First-principles data

Formula & Symmetry & System & Functional & Linear thermal expansivity α averaged over 300–800 K in MD with a foundation potential [×10⁻⁶ K⁻¹] & max-to-min spread Δα of the unit-cell axial expansivities between 300 and 800 K in MD simulations using a universal potential [×10⁻⁶ K⁻¹] \\
\hline
SrZnBiSb & I4/mmm & temperature: 800 & PET-MAD & 24.3 & 9.0 \\